Simulation summary

According to rVV10, a neutral Sn vacancy (site 2 of 2) in TiSn2PtSe8 in P1 (24-atom cell, from the pure elements) has an E_form of 1.89 eV.
At the r2SCAN+D3(BJ) level, BaTiN2 in #129 shows a calculated maximum bandgap in the neighbourhood of the Fermi energy of 0.982 eV and a calculated HOMO-LUMO energy gap ΔE_HL of 0.982 eV.
According to DD-PBE0, Te_As in Cs2GeAs2 in #72 (1 in 12) (remark: doubtful) has a calculated maximum bandgap in the neighbourhood of the Fermi energy of 0.842 eV.
At the HSE06 level, In substituting for Hg in MgHgZn2S4 in I-42m (1 in 4) (remark: doubtful: a missing or small moment may come from starting with too little spin, or none) shows a calculated maximum bandgap in the neighbourhood of the Fermi energy of 2.427 eV and a calculated HOMO-LUMO energy gap ΔE_HL of 0.000 eV.
According to PET-OMat-S (machine-learned potential), the (110) surface of MnCo5 in P4/mmm (6.9 Å film) has a surface energy γ of 2.57 J m-2.
At the PBEsol level, Nb2NiGe2 in #12 shows a Debye characteristic temperature from elastic data of 426.5 K.
At the LDA level, a neutral In vacancy (next to 12 Cu and 4 In) in Cu8In3Sn in Cm (36-atom cell) shows a N(E) within ~0.4 eV of E_F of 0.303 states/eV per atom.
According to r2SCAN+SOC, N_i^{0} in Sc3Zr in #12 (32-atom cell) has a N(E) within ~0.4 eV of E_F of 1.411 states/eV per atom.
According to HSE06, Ga_Pt (site 3 of 5) in RuPt12Pd3 in #123 (1 in 24) has a N(E) within ~0.4 eV of E_F of 0.969 states/eV per atom.
According to rVV10, Pb_Zr (site 1 of 3) in Zr5P2Se4 in #12 (1 in 15) has a substitution energy of 2.91 eV.
According to N12, Ti6RuFe in I4/mmm (remark: doubtful: it includes the strain energy of another functional's geometry) has a formation energy of -0.28 eV per atom.
According to PET-OMAD-S (machine-learned potential), Zn_Au in La3AuGa3Ge2 in #157 (1 in 6) has a substitution energy of 0.82 eV.
At the r2SCAN level, V_In^{0} in BaInGe in #156 (27-atom cell) shows an average outward relaxation of the first-neighbor shell around the defect of -0.244 angstrom and a maximum displacement of a host atom from its unrelaxed position of 0.699 angstrom.
According to HSE06, Zr substituting for Y in YWB4 in Pbam (1 in 8) has a calculated HOMO-LUMO energy gap ΔE_HL of 0.000 eV.
According to PBEsol+DMFT, gamma′-TiCo3 has a largest persistent d-electron local moment in the paramagnet of 0.373 Bohr magnetons and a largest instantaneous d-shell moment m_inst of 1.617 Bohr magnetons.
According to HSE06, a (100)-oriented TaMo3 surface in #129 (9.5 Å film) has a N(E) within ~0.2 eV of E_F of 0.661 states/eV per atom.